Calculated properties

Compound	Functional	d(Nb-C) to the leaving ligand in the reactant [Å]	sum of Wiberg-Mayer bond orders to the leaving ligand	Relaxed force constant (1/compliance constant) of the scissile bond [N/m]	sum of Bader atomic charges over the leaving ligand in the reactant [e]	Bond snapping energy (electronic, unrelaxed fragments) [kJ/mol]
gas-phase reaction NbPhF4 → NbF4 + Ph	PBE0-D3(BJ)	2.122	0.90	224	-0.30	348
gas-phase reaction Nb(vinyl)F4 → NbF4 + vinyl	PBE0-D3(BJ)	2.119	0.91	233	-0.31	336